DFT results

formula; functional; remark; result
F diffusion in fcc Ir along the Σ3 (111) symmetric tilt grain boundary with tilt axis [1-10]; r2SCAN; this method missed its lab check; "diffusion activation energy along [1-10], including any defect formation 2.46 eV; diffusion activation energy along [11-2], including any defect formation 2.46 eV; activation energy difference relative to bulk diffusion, along the easiest direction -0.48 eV; minimum Qgb plus segregation energy, relative to lattice diffusion -0.74 eV"
Mo diffusion along the Σ5(210)[001] STGB in fcc Rh; PBEsol; the same calculation in r2SCAN missed its lab check; "diffusion activation energy along [001], including any defect formation 2.33 eV; diffusion activation energy along [1-20], including any defect formation 2.60 eV; activation energy difference relative to bulk diffusion, along the easiest direction -1.90 eV; minimum Qgb plus segregation energy, relative to lattice diffusion -1.97 eV"
Mn in fcc Cu: grain-boundary diffusion, Σ9 (114)[1-10] symmetric tilt; PBEsol; the same calculation in r2SCAN missed its lab check; "diffusion activation energy along [1-10], including any defect formation 1.78 eV; diffusion activation energy along [22-1], including any defect formation 1.91 eV"